GW (G₀W₀@PBE) run on tetragonal NaBiO2 [P4mm], under an applied pressure of 7.5 GPa finished: calculated VBM–CBM gap = 1.4 eV